Simulation summary

Calculations on Sc2O3 [R-3c] (on the lattice of Y2O3) with GGA-PBEsol yield an electron effective mass m* of 2.03 m_e. With GGA-PBE, we obtain for HfO9Pb3Sn2 [Cmmm] a V/N of 14.3 Å^3/atom.